First-principles data

Calculations on the B PKA in boron nitride (hexagonal BN structure, bonded to 3 N, 192-atom cell at 0 K, at r2SCAN+rVV10's lattice, kicked about 3° off [-1010], 3° from pointing at a bonded neighbour, on a line that passes 0.1 Å from the N atom 1.4 Å ahead) with r²SCAN molecular dynamics yield a greatest kinetic energy of any other atom (after a recoil of 11.9 eV) of 6.5 eV, a greatest kinetic energy of any other atom (after a recoil of 17.2 eV) of 10.3 eV, a greatest kinetic energy of any other atom (after a recoil of 20.6 eV) of 12.7 eV, a greatest kinetic energy of any other atom (after a recoil of 24.8 eV) of 16.2 eV, a greatest kinetic energy of any other atom (after a recoil of 29.7 eV) of 20.1 eV and a greatest kinetic energy of any other atom (after a recoil of 35.7 eV) of 25.1 eV.
Calculations on the O PKA in hafnium oxide (monoclinic baddeleyite lattice (a < b < c, β = 99°), recoil atom with 3-fold Hf coordination, simulation box of 192 atoms at 0 K, initial velocity roughly 3° from [001] and 69° from the vector to a bonded neighbor, along a line passing 1.0 Å from the O atom 2.6 Å in front) with r²SCAN molecular dynamics yield a greatest kinetic energy of any other atom (after a recoil of 11.9 eV) of 2.9 eV, a greatest kinetic energy of any other atom (after a recoil of 14.3 eV) of 3.1 eV, a greatest kinetic energy of any other atom (after a recoil of 17.2 eV) of 2.9 eV, a greatest kinetic energy of any other atom (after a recoil of 20.6 eV) of 2.3 eV and a greatest kinetic energy of any other atom (after a recoil of 22.6 eV) of 1.7 eV.
With r²SCAN molecular dynamics, we obtain for the Si PKA in disilicon dinitride oxide (sinoite, lattice a > b > c, PKA coordinated by 3 N + 1 O, 200 atoms, T = 0 K, launched ≈3° off [100], 59° off the direction to a bonded neighbour, its line missing the N atom 0.9 Å ahead by 1.5 Å) a greatest kinetic energy of any other atom (after a recoil of 35.7 eV) of 3.0 eV, a greatest kinetic energy of any other atom (after a recoil of 42.8 eV) of 5.0 eV, a greatest kinetic energy of any other atom (after a recoil of 46.9 eV) of 6.4 eV and a greatest kinetic energy of any other atom (after a recoil of 51.4 eV) of 8.2 eV.